RPBE predicts that the (110) facet of cubic Co4GaMn3 (Im-3m, No. 229) (remark: on the MnCo side of (110), next to Co and Mn) has a barrier to splitting gaseous N2 in RPBE of 0.54 eV, a barrier to splitting adsorbed N2 in RPBE of 0.94 eV, a transition-state energy for splitting N2 in RPBE of 0.541 eV and an energy of N2's fragments side by side in RPBE of -1.68 eV.
RPBE gives the (11-20) facet of rhombohedral Co3Ga2Mn3 (R3m, No. 160) (remark: on (11−20), next to Co and Mn) a barrier to splitting gaseous N2 in RPBE of 0.98 eV and a transition-state energy for splitting N2 in RPBE of 0.983 eV.
RPBE predicts that the (111) surface of Co7Pt (Fm-3m) (remark: on the Co side of (111), next to Co) has a barrier to splitting gaseous N2 in RPBE of 1.66 eV, a barrier to splitting adsorbed N2 in RPBE of 1.89 eV, a transition-state energy for splitting N2 in RPBE of 1.664 eV and an energy of N2's fragments side by side in RPBE of 1.14 eV.
RPBE predicts that the (001) facet of orthorhombic PPdSc (Pnma, No. 62) (remark: on (001), next to P, Pd and Sc) has a barrier to splitting gaseous N2 in RPBE of 2.64 eV, a barrier to splitting adsorbed N2 in RPBE of 2.89 eV, a transition-state energy for splitting N2 in RPBE of 2.636 eV and an energy of N2's fragments side by side in RPBE of 1.61 eV.
RPBE gives the (101) surface of Sr3Pt2Cu (Pnma) (remark: on (101), next to Cu, Pt and Sr) a barrier to splitting gaseous N2 in RPBE of 2.55 eV and a transition-state energy for splitting N2 in RPBE of 2.547 eV.
RPBE predicts that the (012) facet of monoclinic Hf3ScSi4 (Pm, No. 6) (remark: on the ScHfSi2 side of (012), next to Hf, Sc and Si) has a barrier to splitting gaseous N2 in RPBE of 0.88 eV.
RPBE predicts that the (001) facet of orthorhombic Mo5Nb (Cmmm, No. 65) (remark: on the NbMo2 side of (001)) has a barrier to splitting gaseous N2 in RPBE of 0.00 eV.
RPBE predicts that the (100) facet of cubic BiNi6Y12 (Im-3, No. 204) (remark: on (100), with the saddle 1.72 eV below the gas) has a barrier to splitting gaseous N2 in RPBE of 0.00 eV.